Within r²SCAN ΔSCF on r²SCAN+rVV10 geometries, an O atom (bonded to C and Hf; one of 2 alike) of intact adsorbed Hf(OtBu)4 on monoclinic HfO₂(-111) hydroxylated to 2.3 bridged and 2.3 terminal OH groups/nm² (coverage 0.57 per nm²) (remark: its lab check passed, but had no case like this) is found to have an E_B(O 1s) (adsorbate-free surface E_vac = 0, calibrated to one experimental line) of 535.48 eV, an oxygen 1s core-electron binding energy shift (ΔCEBE) from the same level in the substrate of 0.28 eV, an O 1s core-level shift excluding final-state screening, relative to the same line of the substrate of -0.34 eV and a final-state contribution to the O 1s core-level shift relative to the substrate peak of 0.62 eV.
Within r²SCAN ΔSCF on r²SCAN+rVV10 geometries, a surface O atom (bonded to 2 Al, and to Ta of the adsorbate; accepting an H bond from O; level with the adsorbate-free surface's top heavy atom) beside the adsorbed product of the step O-H* + Ta(NtBu)(NEt2)3 → O-Ta(NtBu)(NEt2)2* + HNEt2 on hydroxylated α-Al₂O₃(0001) slab carrying 15.3 bridging OH groups per square nanometer of surface (coverage 0.73 per nm²) (remark: its lab check passed, but had no case like this; the product may have lower forms) is found to have an E_B(O 1s) (adsorbate-free surface E_vac = 0, calibrated to one experimental line) of 533.62 eV, an oxygen 1s core-electron binding energy shift (ΔCEBE) from the same level in the substrate of -0.62 eV, an O 1s core-level shift excluding final-state screening, relative to the same line of the substrate of -0.25 eV and a final-state contribution to the O 1s core-level shift relative to the substrate peak of -0.37 eV.
Within HSE06 ΔSCF on r²SCAN+rVV10 geometries, a surface O atom (bonded to H and 2 Zr; donating an H bond to Cl; 0.2 Å below the adsorbate-free surface's top heavy atom) beside the adsorbed product of the step O-H* + TaCl5 → O-TaCl4* + HCl on OH-terminated m-ZrO₂(-111) (4.5 bridging OH nm⁻²) (coverage 0.75 per nm²) (remark: its lab check passed, but had no case like this; the product may have lower forms) is found to have an E_B(O 1s) (adsorbate-free surface E_vac = 0, calibrated to one experimental line) of 535.56 eV and an oxygen 1s core-electron binding energy shift (ΔCEBE) from the same level in the substrate of 0.92 eV.
Within PBEsol ΔSCF on r²SCAN+rVV10 geometries, an O atom (bonded to H and C, and to La of the surface; donating an H bond to O) of intact adsorbed hexafluoroacetylacetone (enol) on unfunctionalized (0001) face of hexagonal La₂O₃ (coverage 0.83 per nm²) (remark: its lab check passed, but had no case like this; a little less sure, as it converged slowly) is found to have an E_B(O 1s) (adsorbate-free surface E_vac = 0, calibrated to one experimental line) of 537.32 eV.